{"compound": "In2 S3 Se3 Zr2", "space_group": "Pm, No. 6", "method": "rev-vdW-DF2", "remark": "doubtful: it includes the strain energy of another functional's geometry", "energy of formation [eV per atom]": -0.97}